Computed values

Within PBEsol, a Sb dopant on an Al site in AgAlS₂ (silver aluminum sulfide) (P3m1, #156) (sublattice concentration 1/9) is found to have a calculated maximum bandgap in the neighbourhood of the Fermi energy of 1.080 eV and a calculated highest occupied to lowest unoccupied eigenvalue gap of 1.080 eV. In the lab, undoped AgAlS2 (chalcopyrite, I-42d) shows a band gap of 3.13 eV.
A Ru dopant on a Mg site (4-fold site) in Mg₂SiO₄ (magnesium orthosilicate) (Cmc2₁, #36) (sublattice concentration 1/12) was studied in TASK (remark: doubtful), where its calculated maximum bandgap in the neighbourhood of the Fermi energy equals 2.489 eV. When undoped Mg2SiO4 (forsterite, Pnma) is measured, the band gap is 7.8 eV.
SnSrS₃ (Cmcm, #63) was studied in evGW0@r²SCAN, where its calculated maximum bandgap in the neighbourhood of the Fermi energy equals 1.296 eV and its calculated highest occupied to lowest unoccupied eigenvalue gap equals 1.296 eV.
Within HSE06, N substituting for O (next to 2 Cd, 2 Mg and 2 Zn) in MgCdZn2O4 (Cmmm) (1 in 16) (remark: doubtful) is found to have a calculated maximum bandgap in the neighbourhood of the Fermi energy of 1.240 eV.
Within PBEsol+D3(BJ), GaIn₇Se₇S (Pm, #6) is found to have a calculated maximum bandgap in the neighbourhood of the Fermi energy of 0.373 eV and a calculated highest occupied to lowest unoccupied eigenvalue gap of 0.373 eV.
Neutral Mg on the Cl site (next to 2 Mg and 1 Mn) in a sheet of MnMg₂Cl₆ (calculated in a cell of 27 atoms) was studied in HSE06, where its calculated maximum bandgap in the neighbourhood of the Fermi energy equals 1.922 eV, its calculated highest occupied to lowest unoccupied eigenvalue gap equals 1.289 eV, its total spin magnetic moment of the cell equals 16 μ_B and its largest single-site spin moment (m_max) equals 4.712 μ_B.
Within r2SCAN, a Cl dopant on an O site (2-fold site) in KLiSO₄ (lithium potassium sulfate) (P6₃, #173) (sublattice concentration 1/24) is found to have a calculated maximum bandgap in the neighbourhood of the Fermi energy of 2.829 eV.
A neutral Pt vacancy in PtK₂As₂ (C2/c, #15) (calculated in a cell of 30 atoms) was studied in PBE0, where its calculated maximum bandgap in the neighbourhood of the Fermi energy equals 2.292 eV and its calculated highest occupied to lowest unoccupied eigenvalue gap equals 2.292 eV.
An As dopant on a P site in HgK₂Rb₂P₂ (R-3m, #166) (sublattice concentration 1/8) was studied in r²SCAN+D3(BJ), where its calculated maximum bandgap in the neighbourhood of the Fermi energy equals 1.144 eV and its calculated highest occupied to lowest unoccupied eigenvalue gap equals 1.144 eV.
Within LMBJ, SiGe (C2, #5) is found to have a calculated maximum bandgap in the neighbourhood of the Fermi energy of 1.035 eV and a calculated highest occupied to lowest unoccupied eigenvalue gap of 1.035 eV. As measured, Si0.5Ge0.5 (alloy, amorphous) has an optical gap of 1.45 eV (film, hydrogenated a-Si,Ge:H, about 50 at.% Ge, glow discharge, Tauc plot).
Within HSE06, a neutral interstitial Li atom in AlGa₅As₅Sb (Cm, #8) (calculated in a cell of 36 atoms) is found to have a calculated maximum bandgap in the neighbourhood of the Fermi energy of 1.228 eV and a calculated highest occupied to lowest unoccupied eigenvalue gap of 0.000 eV.
Within HSE06, Al₃In₄Sb₇ (Imm2, #44) is found to have a calculated maximum bandgap in the neighbourhood of the Fermi energy of 1.022 eV and a calculated highest occupied to lowest unoccupied eigenvalue gap of 1.022 eV.
Within HISS, an As dopant on a S site (5-fold site) in Na₂GeS₃ (P2₁/c, #14) (sublattice concentration 1/12) is found to have a calculated maximum bandgap in the neighbourhood of the Fermi energy of 1.742 eV, a calculated highest occupied to lowest unoccupied eigenvalue gap of 1.742 eV, a total spin magnetic moment of the cell of 1 μ_B and a largest single-site spin moment (m_max) of 0.402 μ_B.
A Sr dopant on a Ba site in CuYBaSe₃ (Cmcm, #63) (sublattice concentration 1/6) was studied in HSE06, where its calculated maximum bandgap in the neighbourhood of the Fermi energy equals 1.853 eV and its calculated highest occupied to lowest unoccupied eigenvalue gap equals 1.853 eV.
Within DSH, a Ba dopant on a Mg site in MgSeO₄ (magnesium selenate) (Pnma, #62) (sublattice concentration 1/8) is found to have a calculated maximum bandgap in the neighbourhood of the Fermi energy of 8.279 eV and a calculated highest occupied to lowest unoccupied eigenvalue gap of 8.279 eV.
Within r2SCAN, GaCdSbSe (R3m, #160) is found to have a calculated maximum bandgap in the neighbourhood of the Fermi energy of 0.574 eV and a calculated highest occupied to lowest unoccupied eigenvalue gap of 0.574 eV.